Hf4WIn3 (#123) by r2SCAN => DOS at EF 0.72 per eV per atom
AgPd2O4 (#12) by r2SCAN => DOS at EF 0.44 per eV per atom
Zr5Mn7 (#2) by r2SCAN => DOS at EF 0.87 per eV per atom
ZrMn3B2 (P6/mmm) by r2SCAN => DOS at EF 0.42 per eV per atom
Pd6Ag5Te (Immm) by r2SCAN => DOS at EF 0.29 per eV per atom
Au7Zn2Al (#15) by r2SCAN => DOS at EF 0.26 per eV per atom
CaCu8Sb4 (#87) by r2SCAN => DOS at EF 0.29 per eV per atom
Pt2AgIn (#123) by r2SCAN => DOS at EF 0.25 per eV per atom
Zr2AuGa2 (P4/mbm) by r2SCAN => DOS at EF 0.29 per eV per atom
NdNi2In (#51) by r2SCAN => DOS at EF 0.55 per eV per atom
CaFeIrSi2 (#119) by r2SCAN => DOS at EF 0.38 per eV per atom
Ni3IrTe8 (#12) by r²SCAN+rVV10 => DOS at EF 0.41 per eV per atom